Calculated properties

| formula | space group | case | method | remark | calculated largest Eg near the Fermi energy [eV] | calculated energy separation between the highest filled and lowest empty states [eV] |
|---|---|---|---|---|---|---|
| ZrMoO5 | C2/c, No. 15 | - | r2SCAN+rVV10 | - | 2.510 | 2.510 |
| triclinic CaGe2O5 | - | substitutional In impurity at the Ge site (site 1 of 3), 1 in 8 | optB88-vdW | - | 2.768 | 0.000 |
| La4MnOS6 | P63mc, No. 186 | substitutional F impurity at the O site, 1 in 4 | r²SCAN | not the ground state | 1.709 | 0.044 |
| WAlO4 | C2/m, No. 12 | substitutional Nb impurity at the Al site, 1 in 8 | r²SCAN | doubtful: the cells may differ in a second way, such as a distortion that only some of them made, so their differences needn't come from the stated change | 1.233 | 0.000 |